Task: estimate the HSE06 on r2SCAN geometries result for an O atom (bonded to 2 Ga and 1 Zn; to 2 Ga and 2 Zn without the defect; 2.59 Å from the defect) at an O vacancy holding two H (charge 0; as two H on metals; the missing O was bonded to 2 Ga and 1 Zn; nearest metals Ga at 1.8 Å, Zn at 1.9 Å, Ga at 2.2 Å, Zn at 3.2 Å and Ga at 3.2 Å) in amorphous oxide of Ga and Zn in the atomic ratio 1:1 (remark: such values missed their lab check; a learned potential made the glass).
Answer: quadrupole coupling C_Q of ¹⁷O 4.72 MHz

Q: What does LAK on r2SCAN geometries give for an O atom (bonded to 2 In and 1 Ga; 3.07 Å from the defect) at an O vacancy holding two H (charge +2; as one H on metal and a hydroxyl; the missing O was bonded to 2 In and 2 Zn; nearest metals In at 2.0 Å, Zn at 2.2 Å, In at 2.4 Å, Zn at 2.7 Å and Zn at 3.1 Å) in amorphous In-Ga-Zn oxide (In:Ga:Zn = 3:1:1) (remark: such values missed their lab check; a learned potential made the glass)?
A: The quadrupole coupling C_Q of ¹⁷O is 3.62 MHz.

Q: What does HSE06 on r2SCAN geometries give for an O atom (bonded to 4 In at 2.10 to 2.35 Å) in amorphous In-Ga-Zn oxide (In:Ga:Zn = 5:1:6) (defect-free, quenched sample 4) (remark: such values missed their lab check; a learned potential made the glass)?
A: The quadrupole coupling C_Q of ¹⁷O is 3.48 MHz.

Q: What does r2SCAN give for an O atom (bonded to 1 In, 1 Ga and 1 Zn at 1.82 to 2.08 Å) in amorphous InGaZnO_x (In/Ga/Zn molar ratio 2/2/1) (defect-free quenched configuration #5) (remark: such values missed their lab check; a learned potential made the glass)?
A: The quadrupole coupling C_Q of ¹⁷O is 4.95 MHz and the field-gradient asymmetry η is 0.64.

Q: What does LAK on r2SCAN geometries give for an O atom (bonded to 2 In and 2 Zn; 3.92 Å from the defect) at interstitial H (charge +1; as a hydroxyl; nearest metals Ga at 2.4 Å, Zn at 2.6 Å, Ga at 2.6 Å, In at 2.7 Å and In at 2.7 Å) in amorphous InGaZnO4 (cooled at 270 K/ps) (remark: such values missed their lab check; a learned potential made the glass)?
A: The quadrupole coupling C_Q of ¹⁷O is 4.38 MHz.

Q: What does LAK on r2SCAN geometries give for an O atom (bonded to 3 In; 3.81 Å from the defect) at an O vacancy holding one H (charge +1; as H on metal; the missing O was bonded to 4 In; nearest metals In at 2.2 Å, In at 2.3 Å, In at 2.5 Å, In at 2.7 Å and Zn at 2.9 Å) in amorphous oxide of In and Zn in the atomic ratio 5:1 (remark: such values missed their lab check; a learned potential made the glass)?
A: The quadrupole coupling C_Q of ¹⁷O is 4.99 MHz.

Task: estimate the HSE06 on r2SCAN geometries result for an O atom (bonded to 1 In, 1 Ga and 1 Zn; 3.23 Å from the defect) at interstitial H (charge +1; as a hydroxyl; nearest metals Ga at 2.4 Å, Zn at 2.5 Å, Zn at 2.6 Å, Zn at 3.1 Å and Ga at 3.2 Å) in amorphous InGaZnO_x (In/Ga/Zn molar ratio 5/1/3) (remark: such values missed their lab check; a learned potential made the glass; includes a lasting rearrangement of the glass).
Answer: quadrupole coupling C_Q of ¹⁷O 5.78 MHz

Q: What does r2SCAN give for an O atom (bonded to 2 In and 1 Ga at 1.86 to 2.11 Å) in amorphous In-Ga oxide (In:Ga = 1:1) (defect-free, quenched sample 3) (remark: such values missed their lab check; a learned potential made the glass)?
A: The quadrupole coupling C_Q of ¹⁷O is 5.60 MHz and the field-gradient asymmetry η is 0.38.